With r2SCAN on HSE06 geometries, we obtain for substitutional Hg on the Hf site in m-hafnia (charge -1, spin 1/2, about C1 symmetry, nucleus: O with 3 Hf at 2.05 to 2.14 Å, 2.67 Å from the atom with the most spin) a ¹⁷O CQ of -0.45 MHz and a spin density integrated over the atom's Voronoi cell of 0.031 electrons.
Calculations on the reaction O-Zr(C5H5)(NMe2)2* + H2O → O-Zr(C5H5)(NMe2)(OH)* + HNMe2 (co-reactant's ligand exchange; following O-H* + ZrCp(NMe2)3 → O-Zr(C5H5)(NMe2)2* + HNMe2; the grafted Zr is bonded to two O of the surface) on amorphous InGaZnO4 with a surface OH concentration of 6.9 per nm² (in-plane supercell area 1.16 nm²) with transition-state theory on r2SCAN+rVV10 (remark: this method missed its lab check on barriers; a higher saddle may lie on the way; a lower path may exist; one patch of a glass that a learned potential made; the products lie above the transition state; the saddle may be that of another motion) yield a log10 of the number of barrier crossings per second per free site from the gas at 1 Torr, 200 °C of 3.5, a log10 of the number of barrier crossings per second per free site from the gas at 1 Torr, 300 °C of 3.4, a log10 of the number of barrier crossings per second per free site from the gas at 1 Torr, 400 °C of 3.3, a log10 k_ads→TS (k in s⁻¹) at 100 °C of 2.4, a log10 k_ads→TS (k in s⁻¹) at 200 °C of 4.7 and a log10 k_ads→TS (k in s⁻¹) at 300 °C of 6.3.
With HSE06, we obtain for substitutional F on the N site next to substitutional P on the N site in wurtzite gallium(III) nitride (charge +1, spin 1/2, about C1 symmetry, nucleus: F with 3 Ga at 1.99 to 2.29 Å, part of the defect, 2.53 Å from the atom with the most spin) (remark: this charge is never the stable one; in a test radical the isotropic part was over 25% off the all-electron value) a smallest-magnitude principal value of the ¹⁹F hyperfine tensor of 989 MHz, a ¹⁹F hyperfine A-tensor eigenvalue with the second-largest absolute value of 993 MHz, a principal fluorine-19 hyperfine coupling of greatest magnitude of 1299 MHz and an AFC^core(¹⁹F) of -48.5 MHz.
With r2SCAN, we obtain for an O atom (bonded to 2 In and 1 Ga; 3.38 Å from the defect) at an O vacancy holding two H (charge +2; as one H on metal and a hydroxyl; the missing O was bonded to 2 In and 1 Ga; nearest metals Ga at 1.9 Å, In at 2.3 Å, In at 2.4 Å, In at 3.4 Å and Ga at 3.5 Å) in amorphous In-Ga-O with In:Ga = 1:2 (remark: not checked against measurements; a learned potential made the glass; includes a lasting rearrangement of the glass; without the cell's charged background, about 0.2 eV higher per unit of positive charge; with the core hole its sign may differ) an O 1s BE shift (initial state only) vs. mean O BE of the defect-free film of 0.48 eV and an initial-state O 1s core-level binding energy shift relative to the same atom in the defect-free structure of 0.81 eV.
Calculations on substitutional Ca on the Zr site next to substitutional Cl on the O site in baddeleyite (zirconium dioxide) (q = 0, S = 1/2, 3-fold coordinated O site with a mean Zr–O distance of 2.09 Å, approximate C1 symmetry) with HSE06 (remark: this charge is never the stable one) yield a combined contribution of all calcium atoms to the net spin magnetisation of 0.00 electrons, a combined contribution of all chlorine atoms to the net spin magnetisation of 0.13 electrons, a combined contribution of all oxygen atoms to the net spin magnetisation of 0.89 electrons and a combined contribution of all zirconium atoms to the net spin magnetisation of -0.02 electrons.
Calculations on a C atom (in C8H17N2Ni; bonded to H, N and 2 C; C-N 1.47 Å, C-C 1.52 to 1.53 Å) of the adsorbed product of the step O-H* + Ni(iPr-amd)2 → O-Ni(iPr-amd)* + HiPr-amd (iPr-amd = N,N'-diisopropylacetamidinato) on (101)-oriented α-cristobalite SiO2 with a single-silanol surface concentration of 4.9 × 10¹⁴ cm⁻² (0.61 nm⁻² coverage) with PBEsol ΔSCF on r2SCAN+rVV10 geometries (remark: not checked against measurements; the product may have lower forms) yield a ΔEB(C 1s) relative to C bound to 4 H in CH4(g) of 0.57 eV.
Calculations on an O vacancy near the o-Hf0.5Zr0.5O2(100)/a-Al2O3 interface (3.9 Å into the amorphous Al2O3 from interface 2, at a site bonded to 3 Al, Fermi level at the VBM of orthorhombic Hf0.5Zr0.5O2, against O2 molecules) with r2SCAN (remark: one site in one model; not checked against measurements) yield a defect formation energy in charge state +1 of 3.96 eV.
With LDA, we obtain for the perovskite modification of GdScO3 (monodomain (110) epilayer at 0 K, +2% equibiaxial strain, Pnma, pseudocubic a ≤ b, fixed-strain boundary conditions) (remark: not checked against measurements) an orientationally averaged static dielectric constant of 23.8, an out-of-plane static κ of 23.4, an a-axis static dielectric constant of 22.0, a total (electronic + ionic) dielectric constant along b of 22.0 and a static k value in the c direction of 27.4.